First-principles data

gaseous SnCl4(PMe3), name: tetrachloro(trimethylphosphine)tin; binary-encounter-Bethe (BEB) theory on Hartree-Fock orbitals with an ωB97M-V threshold (remark: not checked against measurements); maximum total electron-impact ionization cross section 26.8 Å²; electron energy at the peak of the ionisation cross section 70 eV
gaseous GaMe3(PMe3), name: trimethyl(trimethylphosphine)gallium; binary-encounter-Bethe (BEB) theory on Hartree-Fock orbitals with an ωB97M-V threshold (remark: not checked against measurements); maximum total electron-impact ionization cross section 24.6 Å²; electron energy at the peak of the ionisation cross section 72 eV
gaseous Ta(OMe)5, name: pentamethoxotantalum; binary-encounter-Bethe (BEB) theory on Hartree-Fock orbitals with an ωB97M-V threshold (remark: not checked against measurements; Hartree-Fock's electronic state may differ from DFT's); maximum total electron-impact ionization cross section 25.3 Å²; electron energy at the peak of the ionisation cross section 86 eV
gaseous Ni(O)H, name: hydridooxonickel; binary-encounter-Bethe (BEB) theory on Hartree-Fock orbitals with an ωB97M-V threshold (remark: not checked against measurements; Hartree-Fock's electronic state may differ from DFT's; a ground state's spin is unsure); maximum total electron-impact ionization cross section 4.61 Å²; electron energy at the peak of the ionisation cross section 96 eV
gaseous Nb(O)Me, name: methyloxoniobium; binary-encounter-Bethe (BEB) theory on Hartree-Fock orbitals with an ωB97M-V threshold (remark: not checked against measurements; Hartree-Fock's electronic state may differ from DFT's); maximum total electron-impact ionization cross section 9.51 Å²; electron energy at the peak of the ionisation cross section 73 eV
gaseous NI, name: nitrogen monoiodide; binary-encounter-Bethe (BEB) theory on Hartree-Fock orbitals with an ωB97M-V threshold (remark: not checked against measurements; its ionization threshold is unsure); maximum total electron-impact ionization cross section 6.44 Å²; electron energy at the peak of the ionisation cross section 63 eV
gaseous GeH3(NEtMe), name: (ethylmethylamino)germane; binary-encounter-Bethe (BEB) theory on Hartree-Fock orbitals with an ωB97M-V threshold (remark: not checked against measurements); maximum total electron-impact ionization cross section 14.8 Å²; electron energy at the peak of the ionisation cross section 72 eV
gaseous MePO3H2, name: methylphosphonic acid; binary-encounter-Bethe (BEB) theory on Hartree-Fock orbitals with an ωB97M-V threshold (remark: not checked against measurements); maximum total electron-impact ionization cross section 9.78 Å²; electron energy at the peak of the ionisation cross section 92 eV
gaseous GaH2(NiPr2), name: (diisopropylamido)dihydridogallium; binary-encounter-Bethe (BEB) theory on Hartree-Fock orbitals with an ωB97M-V threshold (remark: not checked against measurements); maximum total electron-impact ionization cross section 21.6 Å²; electron energy at the peak of the ionisation cross section 76 eV
gaseous Ir(Me-amd)(C2H4), name: (N,N'-dimethylacetamidinato)(ethylene)iridium; binary-encounter-Bethe (BEB) theory on Hartree-Fock orbitals with an ωB97M-V threshold (remark: not checked against measurements; Hartree-Fock's electronic state may differ from DFT's); maximum total electron-impact ionization cross section 27.0 Å²; electron energy at the peak of the ionisation cross section 74 eV
gaseous Cu(NH2), name: amidocopper; binary-encounter-Bethe (BEB) theory on Hartree-Fock orbitals with an ωB97M-V threshold (remark: not checked against measurements; Hartree-Fock's electronic state may differ from DFT's); maximum total electron-impact ionization cross section 6.11 Å²; electron energy at the peak of the ionisation cross section 99 eV
gaseous SeMe2, name: dimethylselenium; binary-encounter-Bethe (BEB) theory on Hartree-Fock orbitals with an ωB97M-V threshold (remark: not checked against measurements); maximum total electron-impact ionization cross section 10.4 Å²; electron energy at the peak of the ionisation cross section 65 eV